Calculated properties

At the hybrid DFT (HSE06) level, the (100) surface of Cs2MgBr4 (I4/mmm) (10.7 Å film) shows a mean nearest-neighbor separation of 2.929 Å, a z_max − z_min of the slab's atomic positions of 8.807 Å and a shortest nearest-neighbor distance of 2.583 Å. At the DFT (r2SCAN) level, the (110) surface of MnNi2Zn (Fm-3m) (8.0 Å film) shows a mean nearest-neighbor separation of 2.450 Å, a z_max − z_min of the slab's atomic positions of 6.339 Å and a shortest nearest-neighbor distance of 2.399 Å. At the DFT (r2SCAN) level, a (110)-oriented surface of tetragonal RhCu5 (No. 123) (11.0 Å film) shows a mean nearest-neighbor separation of 2.492 Å, a z_max − z_min of the slab's atomic positions of 9.254 Å and a shortest nearest-neighbor distance of 2.458 Å. According to DFT (r2SCAN), a (001)-oriented surface of orthorhombic Ti5WRu6 (No. 71) (6.5 Å film) has a mean nearest-neighbor separation of 2.602 Å, a z_max − z_min of the slab's atomic positions of 4.460 Å and a shortest nearest-neighbor distance of 2.543 Å. At the hybrid DFT (HSE06) level, the (010) surface of Cs2Cu2SSe (Amm2) (5.4 Å film) shows a mean nearest-neighbor separation of 2.584 Å, a z_max − z_min of the slab's atomic positions of 4.578 Å and a shortest nearest-neighbor distance of 2.161 Å. At the DFT (r2SCAN) level, a (001)-oriented surface of monoclinic Pd2Au (No. 15) (9.2 Å film) shows a mean nearest-neighbor separation of 2.780 Å, a z_max − z_min of the slab's atomic positions of 7.101 Å and a shortest nearest-neighbor distance of 2.774 Å. According to DFT-PBEsol, a (101)-oriented surface of tetragonal CdCoOS (No. 129) (10.2 Å film) has a mean nearest-neighbor separation of 2.135 Å, a z_max − z_min of the slab's atomic positions of 9.433 Å and a shortest nearest-neighbor distance of 1.865 Å. According to DFT (r2SCAN), a (010)-oriented surface of orthorhombic Sr5CaZn6 (No. 65) (8.0 Å film) has a mean nearest-neighbor separation of 3.186 Å, a z_max − z_min of the slab's atomic positions of 5.500 Å and a shortest nearest-neighbor distance of 3.055 Å. At the DFT-PBEsol level, a (010)-oriented surface of monoclinic In3BiTe (No. 11) (9.4 Å film) shows a mean nearest-neighbor separation of 2.926 Å, a z_max − z_min of the slab's atomic positions of 7.840 Å and a shortest nearest-neighbor distance of 2.849 Å. According to hybrid DFT (HSE06), a (100)-oriented surface of monoclinic ordered Rb0.5K0.5SbS2 (No. 5) (7.6 Å film) has a mean nearest-neighbor separation of 2.606 Å, a z_max − z_min of the slab's atomic positions of 5.602 Å and a shortest nearest-neighbor distance of 2.391 Å. According to DFT (r2SCAN), a (110)-oriented surface of tetragonal ordered Mg1.5Zn0.5In (No. 123) (6.7 Å film) has a mean nearest-neighbor separation of 2.926 Å, a z_max − z_min of the slab's atomic positions of 4.894 Å and a shortest nearest-neighbor distance of 2.732 Å. At the DFT (r2SCAN) level, the (101) surface of Ir2Co (I4/mmm) (10.3 Å film) shows a mean nearest-neighbor separation of 2.545 Å, a z_max − z_min of the slab's atomic positions of 9.324 Å and a shortest nearest-neighbor distance of 2.520 Å. According to DFT-PBEsol, the (110) surface of RhCo3 (P4/mmm) (3.6 Å film) has a mean nearest-neighbor separation of 2.340 Å, a z_max − z_min of the slab's atomic positions of 1.838 Å and a shortest nearest-neighbor distance of 2.292 Å. According to DFT (r2SCAN), a (110)-oriented surface of tetragonal Co3CuAl4 (No. 123) (8.0 Å film) has a mean nearest-neighbor separation of 2.423 Å, a z_max − z_min of the slab's atomic positions of 6.164 Å and a shortest nearest-neighbor distance of 2.360 Å. According to DFT-PBEsol, a (11-20) film of Ca2Mg2Cu (about 8 Å thick (on the ordered crystal's own axes), with Li for the outermost Ca) has a mean nearest-neighbor separation of 2.740 Å, a vertical distance between the top and bottom atoms of 5.052 Å and a nearest-neighbor distance between a substituted site and the rest of the film of 2.838 Å. At the DFT-PBEsol level, a (110)-oriented surface of tetragonal Mn3Au4 (No. 139) (11.7 Å film) (remark: not the ground state) shows a mean nearest-neighbor separation of 2.672 Å, a z_max − z_min of the slab's atomic positions of 9.452 Å and a shortest nearest-neighbor distance of 2.619 Å. At the DFT-PBEsol level, a (101) film of LaYAu4 (about 10 Å thick, with Cu for the outermost Au) shows a mean nearest-neighbor separation of 2.773 Å, a vertical distance between the top and bottom atoms of 7.848 Å and a nearest-neighbor distance between a substituted site and the rest of the film of 2.568 Å. At the DFT-PBEsol level, the (001) surface of MnSbTe (P21/c) (11.8 Å film) shows a mean nearest-neighbor separation of 2.529 Å, a z_max − z_min of the slab's atomic positions of 10.18 Å and a shortest nearest-neighbor distance of 2.485 Å. At the DFT (r2SCAN) level, a (110)-oriented surface of orthorhombic V3GaC (No. 63) (8.5 Å film) shows a mean nearest-neighbor separation of 2.065 Å, a z_max − z_min of the slab's atomic positions of 7.497 Å and a shortest nearest-neighbor distance of 1.878 Å. At the r2SCAN+D3(BJ) level, a nanosheet of rhombohedral Hf3SSe2Te3 (No. 146) (2 layers) shows a mean nearest-neighbor separation of 2.677 Å, a vertical distance between the top and bottom atoms of 9.796 Å and an average interlayer distance d of 6.494 Å. According to hybrid DFT (HSE06), a (100)-oriented surface of tetragonal ordered Mg0.2Cd0.4Hg0.4S (No. 119) (4.1 Å film) has a mean nearest-neighbor separation of 2.437 Å, a z_max − z_min of the slab's atomic positions of 4.376 Å and a shortest nearest-neighbor distance of 2.376 Å. According to DFT (r2SCAN), a (11-20)-oriented surface of rhombohedral Sc4Zn3Al (No. 166) (4.7 Å film) has a mean nearest-neighbor separation of 2.814 Å, a z_max − z_min of the slab's atomic positions of 2.963 Å and a shortest nearest-neighbor distance of 2.772 Å. At the hybrid DFT (HSE06) level, a (111)-oriented surface of K2PtCl6-type Rb2HfCl6 (11.7 Å film) shows a mean nearest-neighbor separation of 2.692 Å, a z_max − z_min of the slab's atomic positions of 8.803 Å and a shortest nearest-neighbor distance of 2.439 Å. According to hybrid DFT (HSE06), a (100)-oriented surface of orthorhombic LaYO3 (No. 62) (12.1 Å film) has a mean nearest-neighbor separation of 2.234 Å, a z_max − z_min of the slab's atomic positions of 10.64 Å and a shortest nearest-neighbor distance of 2.117 Å.